1. V₁₂CrAl₃ (space group Pmmm): r2SCAN magnetic moment at the Cr site -1.81 μ_B
2. C₁₂H₁₈BaN₈O₁₀ (space group C2): r2SCAN+rVV10 volume per atom 9 Å3/atom
3. C₁₀H₁₈CdO₉ (space group C2/c): r2SCAN+rVV10 shifted to the HSE06 gap n (λ = 589 nm, E at 23° to a) 1.58, principal index of refraction at λ = 589 nm with vibration direction 30° from c 1.70, refractive index nb at 589 nm 1.75
4. Cs2MnCl5 (space group I4mm): r2SCAN+U+rVV10 shifted to the HSE06 gap calculated onset–gap separation (E_onset − E_gap) 0.32 eV, optical absorption edge at 10 μm⁻¹ (direct transitions only) 2.33 eV, direct optical absorption coefficient α at λ = 589 nm 0.00 per μm, η_max of an ideal 0.5 μm thick solar cell (direct transitions only) 13.0 %
5. Bi₄V₂O₁₁ (space group Cm): HSE06 calculated smallest valence-to-conduction band separation at the same k-point 3.77 eV, calculated band gap with SOC 3.41 eV, calculated minimum direct band gap with spin-orbit coupling 3.51 eV
6. C7H6ClNO4S (space group P-1): HSE06 calculated smallest valence-to-conduction band separation at the same k-point 3.86 eV, calculated band gap with SOC 3.79 eV
7. Rh2Pd13 (space group P-1): r2SCAN magnetization 0.44 T, spin polarisation at the Fermi level -70 %
8. La₂RhGa (space group P2₁/m): r2SCAN real part of the dielectric function at 633 nm -3.4, imaginary permittivity ε″ at 633 nm 14